First-principles data

[PET-MAD-S 1.6+D3(BJ) (machine-learned potential)] PbZrN₂ (P3m1): minimum optical phonon frequency ω_min at the Γ point (imaginary modes negative) = 69.05 cm-1
[PBEsol] ZrTiC₂ (C2/m): closest interatomic contact involving titanium = 2.186 Å
[PET-OMat-S (machine-learned potential)] Y₃Pt₄ (R3̄): elastic stiffness constant C44 = 28.55 GPa, Poisson's ratio νH in the Hill approximation = 0.382, polycrystalline longitudinal sound velocity = 3.531 km s⁻¹, transverse sound velocity vt of the polycrystalline aggregate = 1.541 km s⁻¹, Debye temperature from elastic constants = 188.4 K
[PET-OMAD-S (machine-learned potential)] Zn2SnO4 (Pbam), -0.5% biaxial strain in the (001) plane: energy relative to the unstrained structure = 0.459 meV atom⁻¹, mean biaxial stress (tension positive) = -1.265 GPa